Sc₄GeS₂ [Cmcm, #63], compare: mixture by BEEF-vdW → formation energy in BEEF-vdW -1.357 eV per atom, spread of the formation energy over BEEF-vdW's ensemble 0.135 eV per atom, spread of the energy above the mixture of its competing phases 19 meV per atom, share of the ensemble in which it lies below the mixture of its competing phases 5 %
HfCuSi2 [P4/nmm], compare: mixture by BEEF-vdW → formation energy in BEEF-vdW -0.430 eV per atom, spread of the formation energy over BEEF-vdW's ensemble 0.156 eV per atom, spread of the energy above the mixture of its competing phases 12 meV per atom, share of the ensemble in which it lies below the mixture of its competing phases 42 %